gaseous GaPhCl, name: chloro(phenyl)gallium; ωB97M-V//ωB97X-D3(BJ) (remark: not checked against measurements); first adiabatic ionization energy 6.78 eV
Si-Si scission by F⁻(aq) (Si model cluster: Si(SiH3)F2-SiH3), 3 additional explicit water molecules, 1 M etchant, associative pathway, not the lowest path found; PBE0-D3(BJ)/SMD//B3LYP-D4 (remark: this method missed its lab check; rough, as a constrained structure stands in for a saddle); Gibbs free energy barrier at 25 °C (largest rise from the reactants or any preceding minimum) 64.5 kJ mol⁻¹
low-density amorphous InGaZnO4 (5.53 g/cm³), O atom (neighbours Ga at 1.85 Å (which has 4 O), Ga at 1.88 Å (4 O), In at 2.11 Å (5 O); 2.6 Å from the defect) at an O vacancy holding one H (charge -1; as H on metal; the missing O was bonded to 2 In and 1 Ga; nearest metals Ga at 2.0 Å, In at 2.6 Å, In at 2.9 Å, Ga at 2.9 Å and Zn at 3.3 Å); r2SCAN (remark: such values missed their lab check; a learned potential made the glass; metals trap two of the electrons, and in HSE06 such forms are almost never as stable as charge +1); oxygen-17 quadrupolar coupling C_Q 5.22 MHz; asymmetry η_Q of the quadrupole coupling tensor 0.18
Σ43 (761)[-111] symmetric tilt grain boundary in fcc Rh; r2SCAN (remark: not checked against measurements; a lower structure may exist; may depend on the cell's size); work of separation, W_sep 4.05 J/m²
zinc-blende BP (space group F-43m), F replacing P (F_P); r²SCAN with HSE06 band edges; (+1/0) defect level above the top of the valence band 0.84 eV; (+1/0) defect level below the bottom of the conduction band 1.12 eV; (0/-1) defect level above the top of the valence band 1.72 eV; (0/-1) defect level below the bottom of the conduction band 0.24 eV
one silver atom on free-standing monolayer 1H-MoSe2 with a vacancy of one molybdenum and three of its selenium neighbours (cut from the upper face), adatom arriving from the upper side, at its relaxed position, 77-atom periodic layer; HSE06+rVV10 on r²SCAN+rVV10 geometries; highest occupied level relative to vacuum on the atom side -5.52 eV; E_LUMO − E_vac (atom side) -4.51 eV
monoclinic ZrO2, O-site vacancy (V_O), charge +1, spin 1/2, on the O site with 3 Zr at a mean 2.09 Å, about C1 symmetry, nucleus: Zr with 6 O at 2.04 to 2.26 Å, with the most spin; r²SCAN on HSE06 geometries (remark: not checked against measurements); C_Q(⁹¹Zr) -54.6 MHz
third intermediate in the aqueous cleavage of the Si-O bond of Si(OH)F2-OSiH3 (a cluster model of SiO2) by water (helped by H2PO4⁻), 3 further explicit waters, etchant at 1 mol/L, associative path; at this point: adduct; B3LYP-D4/C-PCM; interatomic distance r(Si-O) for the bond to the departing group 2.010 Å